Simulation summary

Crystal; Space group; Case; Functional; Bulk modulus [GPa]; measured
Cd3BeS4; I-42m; -; r²SCAN; 68; -
Y3Os; Pnma, No. 62; -; r²SCAN; 67; -
Sr3(BO3)2; R-3c, No. 167; -; r²SCAN; 79; -
Gd2ZrO5; Cmcm, No. 63; -; r²SCAN; 145; -
Ru2CrGe; Fm-3m, No. 225; -; r²SCAN; 252; -
InGa7As8; F-43m; -; r²SCAN; 70; -
ErCoAl; Amm2, No. 38; -; r²SCAN; 93; -
NiMnSc2O6; R3, No. 146; -; r²SCAN+U; 198; -
Mg3NiO4; I4/mmm; -; r²SCAN+U; 175; -
Cu2SnSe2S; Cmc21, No. 36; -; r²SCAN; 65; -
Zr2ReIn; P4/mmm, No. 123; -; GGA-PBEsol; 138; -
PtVO4; I41md; -; r²SCAN+U+rVV10; 269; -
LiCo5S8; F-43m, No. 216; -; r²SCAN; 98; -
SnSbSe; C2/m, No. 12; -; r²SCAN+rVV10; 23; -
Ti3Re2Ga; P4/mmm, No. 123; -; r²SCAN; 188; -
B11 TiAu; -; -; r²SCAN; 156; -
Mn4Al11; P-1; no spin; r²SCAN; 142; -
MgGaF5; C2221, No. 20; -; r²SCAN; 89; -
NH4Fe(SO4)2; R3, No. 146; -; r²SCAN+U+rVV10; 36; -
wulfenite (PbMoO4); -; -; r²SCAN; 76; bulk modulus = 70.71 GPa (298 K, adiabatic, Hill average from single-crystal elastic constants, ultrasonic pulse)
BiCo2O6; P-31m, No. 162; -; r²SCAN; 127; -
Fe2Co2Ge; R-3m, No. 166; -; r²SCAN; 184; -
MgZn3S4; P-43m; -; r²SCAN; 73; -
KBaP; F-43m, No. 216; -; r²SCAN; 26; -
Zr4CN3; R-3m, No. 166; -; r²SCAN; 253; -
Rh4InAs3; Imm2, No. 44; -; r²SCAN; 171; -
Cd3Ga2Te6; C2, No. 5; -; r²SCAN; 32; -
Mn3Ni9Ga4; P4/mmm; -; r²SCAN; 175; -
V3PN; Cmcm, No. 63; -; r²SCAN; 248; -
NaAl(PO4)F; C2/c, No. 15; -; r²SCAN+rVV10; 123; -
BaEr2NiO5; Immm, No. 71; -; r²SCAN+U; 152; -
MgAl2S4; I-4, No. 82; -; r²SCAN; 45; -